compound; symmetry; system; functional; remark; result; experiment
MgO₃Zn₂; Immm; -; r²SCAN; -; bulk modulus B0 184 GPa; -
As₂CsPa; P6₃/mmc; -; r²SCAN; -; E_f -1.01 eV per atom; -
GeHg₂Se₂Te₂; C2; Cuᵢ; r²SCAN+rVV10; in a cell of 14 atoms, may include the filling of a band; Cu binding energy (one added atom) -0.40 eV; -
full-Heusler HfRu₂Sn; -; (110) surface; r²SCAN+rVV10; -; work function 4.33 eV; -
Au₂Hg₂Pd₉Sb₂Sn; Cmmm; -; r²SCAN; -; magnetic moment per atom 0.00 μB per atom; -
Te₂TiTl; P3̄m1; -; r²SCAN; -; volume 29.4 A^3/atom; -
In₂Mo₅O₁₀; P1̄; -; r²SCAN; -; "modulus of rigidity (G) 32 GPa; Young's modulus 84 GPa"; -
IrOs₂P₆; Pnnm; (001) surface; r²SCAN; -; work function 5.05 eV; -
CeIn(BO3)2; R-3; -; HSE06; the magnetic order is undecided; "maximum local magnetic moment 0.95 Bohr magnetons; μ0M 0.10 T; ferromagnetic stabilization energy relative to the lowest competing magnetic order 0.0 meV per magnetic atom"; -
CrB-type ScSi; Cmcm; -; r²SCAN; -; "density 3.35 g/cm³; energy relative to competing phases -78 meV/atom; cohesive energy of the solid 5.22 eV per atom; DOS at the Fermi level 0.49 per eV per atom"; density 3.363 g/cm³ (X-ray)
GaO₃Ti₄; P3̄m1; -; r²SCAN; -; magnetic moment per atom 0.00 μB per atom; -
O₅₃Ta₂Ti₂₄; C2; -; r²SCAN+U; -; bulk modulus B0 191 GPa; -
Bi2MgO4; P42/mbc; -; r²SCAN; -; static relative permittivity εr screening a point charge 12.4; -
NaSc6N2; P-3m1; -; PBEsol; -; volume 18.8 A^3/atom; -
KO₂Ta; P6₃/mmc; -; HSEsol; -; volume 12.2 A^3/atom; -
La₃Lu₂Ga₃O₁₂ garnet; -; -; r²SCAN; -; "modulus of rigidity (G) 68 GPa; Young's modulus 177 GPa"; -
Nb₂SbTi₄W; I4/mmm; -; r²SCAN; -; "maximum local magnetic moment 0.66 Bohr magnetons; μ0M 0.00 T; abs(P(EF)) 0.00 %; ferromagnetic stabilization energy relative to the lowest competing magnetic order -14 meV per magnetic atom"; -
O₆TcTi₂; P4₂/mnm; (110) surface, on: cation; r²SCAN+U; with the H2O split; "E_ads(H₂O) on a metal or metalloid ion -1.84 eV; adsorption energy difference (CO minus H₂O) at a metal or metalloid cation site 0.49 eV"; -
Mo₂O₁₁Sb₂; P1̄; -; r²SCAN; -; volume 12.0 A^3/atom; -
O₄₃W₁₄; P1̄; -; r²SCAN; -; bulk modulus B0 141 GPa; -
Al₂Ga₂Ge₄Se₃Te; R3m; start: r²SCAN; GW (G0W0@r²SCAN); -; calculated bandgap energy 1.38 eV; -
CuI₄Sc; C2/m; -; r²SCAN+D4; -; "density 4.99 g/cm³; energy relative to competing phases 35 meV/atom"; -
O₅SbV; C2/c; (110) surface; r²SCAN+rVV10; -; surface energy γ 0.82 J m⁻²; -
Al₂MgO₆Ti; R3; -; r²SCAN+U; -; E_f -3.28 eV per atom; -